Computed values

Calculations on hexagonal Li3P (space group No. 194) with HSE06 yield a calculated bandgap energy of 1.30 eV.

Calculations on Cd4SiAs2Te3 (space group No. 5) with HSE06 with spin-orbit coupling yield a calculated bandgap energy of 1.11 eV.

With r2SCAN, we obtain for Ca2PtGeP4 (space group No. 2) a calculated bandgap energy of 0.24 eV.

Calculations on Cs2Ag2CdAs2 (cesium silver cadmium arsenide) (space group No. 12) with HSE06 with spin-orbit coupling yield a calculated bandgap energy of 2.23 eV.

Calculations on Li4Pt9H27 (lithium platinum hydride) (space group No. 123) with r2SCAN yield a calculated bandgap energy of 0.00 eV.

With r2SCAN, we obtain for HfFeSi3 (hafnium iron silicide) (space group No. 71) a calculated bandgap energy of 0.00 eV.

Calculations on K8Sr2W4ReO20(AsO4) (space group No. 1) (no spin) with HSE06 yield a calculated bandgap energy of 3.92 eV.

Calculations on AcBiOS2 (space group No. 129) with HSE06 with spin-orbit coupling yield a calculated bandgap energy of 0.75 eV.

Calculations on Cd2Sc2O5 (cadmium scandium oxide) (space group No. 147) with r2SCAN yield a calculated bandgap energy of 2.10 eV.

Calculations on Ra2Mn3CuAs3Te (space group No. 129) with HSE06 yield a calculated bandgap energy of 1.00 eV.

With r2SCAN, we obtain for Ba2GeSiP4 (space group No. 15) a calculated bandgap energy of 1.04 eV.

With r2SCAN+U, we obtain for MnScTiO5 (manganese scandium titanium oxide) (space group No. 2) a calculated bandgap energy of 2.45 eV.